DFT results

LDA predicts that Pt3Pd3Fe2 [Fmmm] (remark: doubtful: it includes the strain energy of another functional's geometry) has a formation energy of -0.07 eV per atom.
r²SCAN predicts that La2Ni4AuSi3 [P-4m2] has a formation energy of -0.66 eV per atom.
r²SCAN gives Al3B5N5As3 [P3m1] (remark: doubtful) a formation energy of -0.39 eV per atom.
PBEsol gives Ga2CuIr2CrZr2 [P-4m2] a formation energy of -0.50 eV per atom.
HSE06 predicts that Al3NiHf2 [R-3m] has a formation energy of -0.56 eV per atom.
PBEsol gives SnAl2ZnN4 [Pm] a formation energy of -0.69 eV per atom.
As measured, RuSi (phase not stated) has a formation enthalpy of -67 kJ/mol (298 K). LDA gives ruthenium monosilicide [P63/mmc] (remark: doubtful: it includes the strain energy of another functional's geometry) a formation energy of -0.42 eV per atom.
r2SCAN+rVV10 gives V2ZrSe4Te2 [P3m1] a formation energy of -0.88 eV per atom.
HSE06 predicts that ordered Cd0.2Zn0.8Se0.8Te0.2 [R3m] has a formation energy of -0.75 eV per atom.
r²SCAN predicts that Ni7PdPtFe3 [Fmmm] (ordered Fmmm structure with 100% unlike-atom pairs) has a formation energy of -0.15 eV per atom.
rev-vdW-DF2 predicts that Hg5MgSe2Te4 [P3m1] (remark: doubtful: it includes the strain energy of another functional's geometry) has a formation energy of -0.20 eV per atom.
HSE06 gives Al2CuPS2 [I-4m2] a formation energy of -0.87 eV per atom.